HISS predicts that a selenium dopant on an oxygen site (Se_O) in monoclinic hafnium(IV) oxide in P2_1/c, No. 14 (4-fold Hf-coordinated O site, mean distance 2.20 Å, total magnetic moment 0 μB for q = +6 and 1 μB for q = +5, metastable configuration for q = +6) (remark: it has rearranged away from the named sites; one charge is never the lowest (negative U); an unsure charge correction; the host also self-traps holes; such values missed their lab check) has a vertical photoionization energy (hole release from charge +6) of 4.51 eV.